Calculated properties

We ran r2SCAN+rVV10 on one Co adatom on freestanding monolayer h-BN with a single V_B, in-plane lattice expanded by 2% biaxially (remark: not checked against measurements; leaving the opening costs more) and found that its energy barrier for passing through the monolayer from the landing site is 0.13 eV.